formula & space group & system & method & bulk modulus K [GPa] & experiment \\
\hline
CeMgCoIn$_{4}$ & P4/mmm, #123 & - & r2SCAN & 60 & - \\
SrPtAs & P63/mmc & - & r2SCAN & 81 & - \\
BBrC2Sr & P2_1, No. 4 & - & r2SCAN & 76 & - \\
Nb2Ni2In & P42/mnm & no spin & r2SCAN & 186 & - \\
Cs$_{2}$HgSe$_{2}$ & Pbam, #55 & - & r2SCAN+rVV10 & 16 & - \\
Li$_{2}$TiO$_{3}$ & C2/m, #12 & - & r2SCAN & 119 & - \\
pyrite-type SiP$_{2}$ & Pa$\bar{3}$, #205 & ISPIN = 1 & PBE & 110 & SiP2 (phase not stated): bulk modulus 128.4 GPa (298 K) \\
Cs2MnVF6 & Fm-3m & - & r2SCAN+U & 71 & - \\
GdWB2 & Pnma & - & r2SCAN & 191 & - \\
RbIr$_{2}$Ge$_{2}$ & I4/mmm, #139 & - & r2SCAN & 41 & - \\
LuTiSn & I4/mmm, #139 & ISPIN = 1 & r2SCAN & 84 & - \\
DyNiB$_{4}$ & Imma, #74 & - & PBE & 182 & - \\
Pt2Al & C2/m & - & PBE & 203 & - \\
NiInSn$_{2}$ & P4/nmm, #129 & - & r2SCAN & 76 & - \\
FeNiB2 & Pmc21 & no spin & r2SCAN & 312 & - \\
PbCu2O2 & C2/c & - & r2SCAN & 59 & - \\